Simulation summary

Within HSE06+D3, cubic double perovskite Ba₂YbTaO₆ is found to have a calculated energy gap of 5.09 eV.
1T-tin disulfide (on the r2SCAN+rVV10 structure) was studied in G0W0@r²SCAN, where its calculated energy gap equals 2.59 eV. Experiment gives it a band gap of 2.1 eV (berndtite).
Within PBE+D3, Bi2 Ge3 O9 (space group P6₃/m, #176) is found to have a c33 of 73.9 GPa, a c44 of 27.0 GPa and a c66 of 41.0 GPa.
Within G0W0@r²SCAN, plus r²SCAN's shift by spin-orbit coupling, SrCd2Sb2 (space group P-3m1) (on the r2SCAN+rVV10 structure) is found to have a calculated energy gap of 0.47 eV.
Mn5Si3-type Zr5Si3 (space group P63/mcm) was studied in r²SCAN+rVV10, where its longitudinal sound speed equals 6.61 km/s, its transverse acoustic velocity equals 3.92 km/s and its Debye temperature (ΘD) equals 483 K. Experiment gives Zr5Si3 (P63/mcm) a Debye temperature of 434 K (calorimetric, low-temperature specific heat).
CeB₆ (cerium hexaboride) (space group Pm-3m, #221) was studied in MS2, where its unit-cell edge length a equals 4.114 Å. As measured, CeB6 (Pm-3m) has a = 4.14 Å (cubic).
CaWO₄ (calcium tungstate) (space group I4₁/a, #88) was studied in optB88-vdW, where its ΔHf equals -2.94 eV atom⁻¹. Experiment gives it a formation enthalpy of -1641 kJ/mol (tetragonal).
skutterudite rhodium triantimonide was studied in SCAN, where its orientation-averaged shear modulus G equals 60.7 GPa, its isotropic Young's modulus equals 152 GPa, its ν_iso equals 0.254, its c11 equals 201 GPa, its c12 equals 53.6 GPa and its c13 equals 53.6 GPa.